First-principles data

Within r2SCAN meta-GGA, Mg at the (21-31) twin boundary in hcp Ru (most stable site, one solute atom per 0.93 nm²) is found to have a smallest Mg-Ru spacing around the Mg solute of 2.63 Å, a Bader charge on the Mg solute atom of 1.59 e and a volume of the Voronoi polyhedron around the Mg solute of 15.7 Å^3.

CH3CH2I adsorbed on I-precovered Ir(111) with 4.8 I atoms per nm² (cell cross-section 1.03 nm^2) was studied in rev-vdW-DF2, where its total net Bader charge summed over the adsorbate atoms equals 0.22 e, its ΔΦ (after minus before adsorption) equals -0.27 eV and its highest harmonic wavenumber of the adsorbate equals 3055 cm-1.

Cleavage along the (100) plane of AlTi (space group P4/mmm) (tetragonal L1_0, initial layer spacing d = 1.99 Å across the cleavage plane, two mixed Ti/Al-terminated surfaces) was studied in r2SCAN meta-GGA (remark: r2SCAN probably overstates the clean faces' magnetism), where its maximum atomic moment m_max at a rigid cleavage opening of 1.9 Å equals 0.73 μB, its maximum atomic moment m_max at a rigid cleavage opening of 2.6 Å equals 0.75 μB, its maximum atomic moment m_max at a rigid cleavage opening of 3.6 Å equals 0.75 μB and its maximum atomic moment m_max in the large-separation limit of rigid cleavage equals 0.75 μB.

SiH3SiH2SiH2 adsorbed on Co/Si-terminated CoSi(100) precovered with 3.4 CO per nm² (1.17 nm² cell) was studied in rev-vdW-DF2 (remark: an adsorbate has partly split), where its shortest Si–Co bond length between adsorbate and surface equals 2.25 Å, its shortest bond from adsorbate Si to surface Si equals 2.45 Å, its shortest H–Co bond length between adsorbate and surface equals 1.53 Å, its length of the longest Si-H bond within the adsorbed species equals 1.77 Å and its longest Si-Si bond length in the adsorbate equals 2.82 Å.

Within RPBE//r2SCAN+rVV10, the reaction H2O(g) → O(surface) + H2(g) on initially bare Nb(110), after adsorbing 9.8 O per nm² (0.92 nm² cell) (remark: r2SCAN+rVV10 missed its lab check) is found to have an integral reaction energy at this coverage, averaged from zero coverage of -1.85 eV.

Within harmonic transition-state theory on RPBE//rev-vdW-DF2, the reaction Ru(Me-amd)* + H* → Ru* + HMe-amd* on Al/Ru-terminated RuAl(110) (HMe-amd: N,N'-dimethylacetamidine, Me-amd: N,N'-dimethylacetamidinate) (remark: the saddle is only one stage's, and another may be higher; DFT didn't follow the whole path) is found to have a log10 of the forward rate coefficient in s⁻¹ per surface site at 200 °C, for unit coverages of the reactants of -13.9, a log10 of the forward rate coefficient in s⁻¹ per surface site at 300 °C, for unit coverages of the reactants of -9.5, a log10 of the forward rate coefficient in s⁻¹ per surface site at 400 °C, for unit coverages of the reactants of -6.4 and a log10 kb (s⁻¹ per site, unit coverages) at 300 °C of 4.4.

NO adsorbed on Mo(110) with a precoverage of 4.5 N(CH3)2 nm⁻² (cell cross-section 1.12 nm^2) was studied in RPBE//rev-vdW-DF2 (remark: the same calculation in rev-vdW-DF2 missed its lab check on clean surfaces; the layer rearranges into a higher form than its reference, and a lower one may exist), where its adsorption energy ΔE_ads (exothermic negative) equals -2.37 eV and its E_ads − E_ads(clean surface), positive if weaker equals 0.60 eV.

Within HSE06 hybrid DFT, intralayer Al interstitial in free-standing monolayer 2H-MoSe2 (remark: the same atoms are lower as another defect; not checked against measurements) is found to have a binding energy of the free neutral atom to the sheet (positive if bound) of -0.27 eV.